Calculated properties

According to hybrid DFT (HSE06), the (100) surface of Pt3Au2Cu4 [C2/m] (8.0 Å film) has a theoretical band gap of 0.00 eV.

According to TM, trigonal CaAg2S2 [P-3m1, trigonal] has a theoretical band gap of 0.89 eV.

According to hybrid DFT (HSE06), a (001) film of Ba3Ag2Sn2 (about 8 Å thick (on the ordered crystal's own axes), with In for the outermost Sn) has a theoretical band gap of 0.00 eV.

According to HISS+SOC, a two-dimensional (2D) nanosheet of monoclinic ordered MoS0.6Se1.4 [Cm, monoclinic] (layer count 2) has a theoretical band gap of 1.71 eV.

According to BEEF-vdW, the orthorhombic RuNi4(010) surface [Immm, orthorhombic] (7.1 Å slab) has a theoretical band gap of 0.00 eV.

According to hybrid DFT (HSE06), the trigonal Mg7In2(11-20) surface [P-31m, trigonal] (8.3 Å slab) has a theoretical band gap of 0.00 eV.

At the DFT (r2SCAN) level, the (010) surface of Y2LuScO6 [P21/c] (5.5 Å film) shows a theoretical band gap of 3.56 eV.

According to DFT (LDA), the (010) surface of Ba5SnS6 [C2/m] (13.3 Å film) has a theoretical band gap of 1.94 eV.

According to hybrid DFT (HSE06), orthorhombic LaCuGe2 [Cmcm, orthorhombic] has a theoretical band gap of 0.00 eV.

At the HISS level, the orthorhombic SrS3(100) surface [Aea2, orthorhombic] (16.9 Å slab) shows a theoretical band gap of 2.66 eV.

According to hybrid DFT (HSE06), rhombohedral BaCu4P2 [R-3m, rhombohedral] has a theoretical band gap of 0.00 eV.

At the hybrid DFT (HSE06) level, the tetragonal Na2CdGeO4(100) surface [I-4, tetragonal] (10.3 Å slab) shows a theoretical band gap of 3.30 eV.

At the DFT (LDA) level, a sheet of Ga2TeS [P63mc] (4 layers) (remark: doubtful: the gap is so narrow that the bands may be crossed or inverted) shows a theoretical band gap of 0.02 eV.

At the DFT (r2SCAN) level, cubic Fe7InC2 [Fm-3m, cubic] shows a theoretical band gap of 0.00 eV.

At the hybrid DFT (HSE06) level, the tetragonal K2NaNbSe4(100) surface [I-42m, tetragonal] (4.0 Å slab) shows a theoretical band gap of 2.75 eV.

According to hybrid DFT (HSE06), the monoclinic RhTaO4(001) surface [P2/c, monoclinic] (5.1 Å slab) has a theoretical band gap of 1.91 eV.

At the hybrid DFT (HSE06) level, hexagonal YbCuSb [P63mc, hexagonal] (remark: 4f levels left out) shows a theoretical band gap of 0.00 eV.

At the DFT (PBEsol) level, rhombohedral Mg2Pb3S3Se2 [R3m, rhombohedral] shows a theoretical band gap of 0.45 eV.

At the DFT (r2SCAN) level, monoclinic AlInGa10P8As4 [Cm, monoclinic] shows a theoretical band gap of 1.52 eV.

According to DFT (PBEsol), the tetragonal Ti5In2Sn(100) surface [I4/mmm, tetragonal] (4.1 Å slab) has a theoretical band gap of 0.00 eV.

At the DFT (r2SCAN) level, the orthorhombic CsAuTe(001) surface [Pmma, orthorhombic] (7.3 Å slab) shows a theoretical band gap of 1.58 eV.

Experiment gives PbI2 (hexagonal, P-3m1) a band gap of 2.57 eV. According to DD-r2SCANH, PbI2 [Cmc21] has a theoretical band gap of 3.41 eV.

According to DFT (PBEsol), Sr3RuC4 [C2/m] has a theoretical band gap of 0.00 eV.

According to DFT (r2SCAN), a (010)-oriented film of Ni3AsS (≈13-Å-thick layer, indices in the ordered crystal's lattice basis) has a theoretical band gap of 0.00 eV.